Computed values

B3LYP-D4/C-PCM with no outer waters predicts that aqueous [Au(NO3)(OH)(H2O)2]⁺ (square planar, singlet, ligand bound by 1 O; ligand, in any protonation state: nitrate) has an Au-O(ligand) coordination bond length of 1.991 Å, a bond length R(Au–OH) of 1.943 Å, a r$_{min}$(Au–O$_{water}$) of 2.046 Å and a longest Au–water bond distance of 2.083 Å. HSE06 ΔSCF on r2SCAN geometries gives an In atom (neighbours O at 2.00, 2.11, 2.13, 2.30 and 2.36 Å; nearest metal Ga at 3.03 Å; 2.39 Å from the defect) at an O vacancy (charge +2; the missing O was bonded to 2 In and 2 Ga; nearest metals Ga at 2.2 Å, In at 2.4 Å, In at 2.5 Å, Ga at 3.0 Å and Ga at 3.3 Å) in a-InGaZnO (In:Ga:Zn = 2:3:1) (remark: not checked against measurements; a learned potential made the glass; without the cell's charged background, about 0.2 eV higher per unit of positive charge) a core-electron binding energy shift ΔCEBE of In 3d from the In mean in the defect-free film of 0.90 eV. RPBE//rev-vdW-DF2 gives the reaction Ti(N(CH3)2)2Cl2* → Ti(CH3NCH2)(N(CH3)2)Cl2* + H* on Si-terminated C54-TiSi2(111) precovered with 17.6 Ti per nm² (1.36 nm² cell) an apparent activation energy relative to the gas-phase reactant of -1.54 eV and a change in transition-state energy from the clean surface, with both energies relative to the gas of -3.05 eV. r2SCAN + T-matrix and Boltzmann transport gives a Sr atom occupying a Zn lattice site in zinc monoxide (ZnO) (uncharged defects, concentration 1×10^20 cm^-3) (remark: this method missed its lab check; the longest shear waves are probably too slow) an average phonon-defect scattering rate at 0.5 THz due to force-constant changes only of 0.12 ns⁻¹ and an average phonon-defect scattering rate at 1 THz due to force-constant changes only of 2.0 ns⁻¹. DD-RSH-CAM gives a Mo atom occupying a Ti lattice site in anatase (titanium(IV) oxide) (remark: less sure for a partly filled d or f shell) a double donor level (+2/+1) above E$_{v}$ of 3.09 eV and a double donor level (+2/+1) below E$_{c}$ of 1.57 eV. DD-PBE0 on HSE06 geometries predicts that the Be-vacancy pair (Be$_\text{Al}$–V$_\text{Al}$) in aluminium nitride (AlN) (charge -1, spin 3/2, about Cs symmetry, nucleus: Al with 4 N at 1.85 to 1.90 Å, 3.79 Å from the atom with the most spin, mean of 2 alike) (remark: a state with opposed spins is lower; the ground state is unsure; the isotropic part lacks core polarization) has a ²⁷Al Fermi contact coupling A$_{iso}$ of -7.28 MHz and an axial part b of the aluminum-27 hyperfine interaction (A∥ = A$_{iso}$ + 2b) of 0.45 MHz. r2SCAN on r2SCAN+rVV10 geometries predicts that an N atom (bonded to 2 C and Si) of intact adsorbed SiH3(NiPr2) on hydroxylated monoclinic ZrO$_{2}$($\bar{1}$11) surface (4.5 bridging OH/nm²) (adsorbed at an areal density of 0.75/nm²) (remark: a bond of the surface opens) has a net Bader charge of the nitrogen atom in the ground state of -1.49 e, a final-state partial charge on N from Bader analysis, including the charge of the core hole of -1.31 e and an adsorbate Bader electron gain in the core-hole state (overstates charge transfer) of 0.18. r2SCAN on r2SCAN+rVV10 geometries predicts that a surface O atom (bonded to 2 Al, and to Ga of the adsorbate; level with the adsorbate-free surface's top heavy atom) beside intact adsorbed GaMe3 on bare amorphous Al2O3 (coverage 0.90 per nm²) (remark: one small patch, and a learned potential made the glass; partly dissociated, with a bond stretched by over 18%; at best metastable, as a reacted form is lower) has a net Bader charge of the oxygen atom in the ground state of -1.55 e and a final-state partial charge on O from Bader analysis, including the charge of the core hole of -0.90 e. r2SCAN-D4//ωB97X-D3(BJ) predicts that the homogeneous gas reaction Si(CH$_{3}$)$_{4}$ + SiCl$_{2}$ → CH$_{3}$Si(CH$_{3}$)$_{2}$SiCl$_{2}$CH$_{3}$ (bond insertion) (remark: the same calculation in ωB97M-V missed its lab check on activation energies) has an enthalpy barrier at 298 K with respect to the free reactants on the singlet potential energy surface of 84.8 kJ mol⁻¹. rev-vdW-DF2 gives the H$_{2}$O* → OH* + H* step on a RhSi(011) surface (MnP type, b < a < c) terminated by Si and precovered with 12.6 Si atoms per nm² (surface cell area 1.58 nm²) (remark: not checked against measurements; the surface itself rearranges; the layer rearranges into a higher form than its reference, and a lower one may exist; the search may have missed a lower arrangement of the layer) a reaction energy with each species adsorbed separately of -1.05 eV. PBEsol ΔSCF on HSE06 geometries gives a Zn atom (bonded to 2 O at 1.91 to 1.93 Å and 1 N at 1.92 Å; bonded to the added N; 1.0 Å into the amorphous InGaZnO4 from the interface) at an O vacancy with 2 N in place of 2 O beside it (charge 0; 2.6 Å into the amorphous InGaZnO4 from the interface) in a stack of bilayer model 2 of a-SiO$_{2}$ on top of a-InGaZnO$_{4}$ (remark: atoms' shifts narrowly missed their lab check; one small model of the interface; includes a wider rearrangement of the stack; atoms move off their sites) a ΔE$_{B}$(Zn 2p) referenced to the average line position inside the a-InGaZnO$_{4}$ layer without the defect of 0.03 eV, an initial-state Zn 2p CLS vs. the mean line of the defect-free a-InGaZnO$_{4}$ interior of 0.14 eV and a Zn 2p final-state shift, referenced to the mean peak position in the interior of the pristine amorphous InGaZnO$_{4}$ of -0.11 eV. HSE06 ΔSCF gives an added N atom (bonded to 1 H at 1.01 Å and 2 Si at 1.68 to 1.71 Å; 1.1 Å into the Si from the interface) at a regular Si-Si bond with added NH (charge 0; 1.2 Å into the Si from the interface) in a stack of model 3 of the SiO$_{2}$/Si(001) interface (remark: atoms' shifts narrowly missed their lab check; one small model of the interface) a N 1s BE (vs. Si VBM, calibrated to one measured peak) of 396.96 eV. transition-state theory on HSE06//r2SCAN+rVV10 with r2SCAN+rVV10's prefactor gives an isolated Ga adatom on H-terminated Si(100)-(2×1) (one H per dimer atom) (remark: the same calculation in r2SCAN+rVV10 missed its lab check on barriers; only a scale, as the barrier is under 3 kT) a hopping rate per path in the second easiest direction at 400 °C of 7.6e+10 s⁻¹. rev-vdW-DF2 gives SiHCl$_{3}$ at Si-terminated MoSi$_{2}$(112) (tetragonal polymorph) precovered by 8.1 CO per nm² (surface cell area 1.24 nm²) (remark: the surface itself rearranges; the layer rearranges into a lower form than its reference; an adsorbed state may be short-lived; the layer has a lower arrangement that the search missed; may include a further rebuilding of the surface) a largest Cl-Si bond length inside the adsorbate of 2.06 Å and a r(Si–H) within the adsorbate of 1.47 Å. spin-polarized r2SCAN+rVV10 on geometries relaxed without spin predicts that a shorted capacitor of polar (Pca21) ZrO2 (001) between Ti-ended TiN(111) electrodes (8 cation planes thick, rock-salt TiN strained to fit the film, abrupt single-domain model, polarization counted from cubic fluorite, with 1 O removed for each outermost cation at its top interface, polarized away from the top interface) (remark: not checked against measurements; includes any change in the interface's reconstruction) has a reduction energy of the stoichiometric interface (relative to O$_{2}$ at 0 K, uncorrected) of 5.67 eV per O removed. LAK on r2SCAN geometries predicts that an In atom (bonded to 5 O at 2.08 to 2.20 Å) in a-InGaZnO (In:Ga:Zn = 10:1:1) (quenched structure 5, no defects) (remark: such values missed their lab check, which had only other elements; a learned potential made the glass) has a nuclear quadrupole interaction constant C_Q(¹¹⁵In) of 253 MHz.